## Mo-Ru compound MoRu5 (Cmmm, no. 65), -2% biaxial strain in the (001) plane
DFT-r2SCAN results
atomic volume: 13.7 Å³/atom

## K3MnO4 (potassium manganese oxide) (I-42m, no. 121)
SevenNet-0+D3(BJ) (machine-learned potential) results
remark: without LO-TO splitting
top zone-centre optical mode: 719 1/cm

## K4HgP2 (potassium mercury phosphide) (R-3m, no. 166)
PET-OMAD-S (machine-learned potential) results
formation energy per atom: -0.38 eV/atom

## U-Ni-Al compound U2Ni3Al (P63/mmc, no. 194), +2.4% uniaxial strain along [11-20], other dimensions held
DFT-PBEsol results
average nearest-neighbour interatomic distance: 2.514 Å
shortest center-to-vertex distance in the U coordination polyhedron: 2.628 Å
largest U–ligand distance in the first coordination shell: 3.269 Å

## NiNb2S4Se2 (C2/m, no. 12), +2.4% shear strain between [001] and [010]
DFT (LDA) results
electronic DOS in a window of about ±0.2 eV centered on the Fermi energy: 0.195 states/eV per atom

## C10H12P2O4 (P-1)
rVV10 results
direction-averaged hole mass mh (harmonic mean): 2.188 m_e

## SrAg2GeS2Se2 (P1), P1 order with 50% unlike pairs
DFT-HSE06 results
atomic volume: 24.4 Å³/atom

## Mn-Fe-Co-Ni compound MnFe4Co4Ni (P4mm, no. 99), +3% uniaxial strain along [110]
GAM results
electronic DOS in a window of about ±0.2 eV centered on the Fermi energy: 1.006 states/eV per atom
spin polarization near EF: -64.99 %
maximum atom-resolved spin moment: 3.115 μB

## WCoNi2Ge2 (tungsten cobalt nickel germanide) (P4mm, no. 99), on the lattice of WPdNi2Ge2
DFT-HSE06 results
electronic DOS in a window of about ±0.2 eV centered on the Fermi energy: 0.265 states/eV per atom
spin polarization near EF: -46.77 %
maximum atom-resolved spin moment: 2.258 μB

## ordered Ta0.5Nb0.5Co (P21/m, no. 11)
DFT-r2SCAN results
atomic volume: 14.1 Å³/atom

## Co-In-Bi compound Co2InBi2 (P21/m, no. 11)
DFT-PBEsol results
average distance from the Co site to its first coordination shell: 2.717 Å

## Mn2FeNi2CoAl2 (P-4m2, no. 115), on the lattice of Mn2FeIr2CoAl2
PET-OMat-S (machine-learned potential) results
bulk modulus K: 111 GPa